Calculations on Er(0001) on a CdTe(110) substrate with r2SCAN+rVV10 with HSE06 band edges (remark: this method failed a lab check: a barrier's change between two metals on one substrate; 4f levels left out) yield an electron Schottky barrier of 0.0433 eV and a hole Schottky barrier of 1.25 eV.